{"formula": "Hf₃Ge₂", "sg": "P4/mbm, no. 127", "case": "Cd_Hf defect (4-fold site), 1 in 18", "xc": "MS2", "density of states within about 0.4 eV of the Fermi level [states/eV per atom]": 0.544}
{"formula": "NiAg₄Al₅", "sg": "Pm, no. 6", "case": "V_Al× defect (site 4 of 5), 40-atom cell", "xc": "optB86b-vdW", "density of states within about 0.4 eV of the Fermi level [states/eV per atom]": 0.304}
{"formula": "Ti₃VAl₂C₂", "sg": "P3̄m1, no. 164", "case": "Ta_Ti defect (site 3 of 3), 5.56% Ta", "xc": "mBEEF", "density of states within about 0.4 eV of the Fermi level [states/eV per atom]": 0.421}
{"formula": "Ta₅NbN₃", "sg": "R3, no. 146", "case": "V_Nb× defect, 36-atom cell", "xc": "SCAN+rVV10", "density of states within about 0.4 eV of the Fermi level [states/eV per atom]": 0.389}